413 MAX phase AlTi4N3
functional: r²SCAN+rVV10
magnetization M: 0.00 Bohr magnetons per atom